Compound; System; Functional; Remark; Core-level Ru 3d5/2 binding energy (from the Fermi level, calibrated to one measured line) [eV]; Core-level Ru 3d5/2 binding-energy shift (relative to the substrate's own line) [eV]; Initial-state part of the Ru 3d5/2 shift (relative to the substrate's own line) [eV]; Final-state (screening) part of the Ru 3d5/2 shift (relative to the substrate's own line) [eV]
Ru(0001), with a quarter layer of O in hcp hollows (2×2); "surface Ru atom (bonded to 9 Ru, and to N of the adsorbate; 1.1 Å below the adsorbate-free surface's top heavy atom; one of 2 alike) beside intact adsorbed Mo(NMe2)4, coverage 0.99 per nm²"; r2SCAN ΔSCF on r2SCAN+rVV10 geometries; "its lab check passed, but had no case like this; partly dissociated, with a bond stretched by over 18%"; 279.67; -0.32; -0.28; -0.04